Ag (space group Fm-3m); DFT-HSE06; Debye characteristic temperature: 207 K; vs experiment: Debye temperature = 215 K (fcc)
Eu (space group Im-3m); HSEsol; Debye characteristic temperature: 123 K; vs experiment: Eu (bcc, Im-3m): Debye temperature = 127 K (0 K)
daubréelite (iron chromium sulfide); r²SCANh; Debye characteristic temperature: 421 K; vs experiment: Debye temperature = 250 K (cubic spinel, Moessbauer Debye temperature, Moessbauer spectroscopy)
NaCl-type potassium iodide; B3LYP; Debye characteristic temperature: 129 K; vs experiment: Debye temperature = 132 K (limit as T approaches 0 K)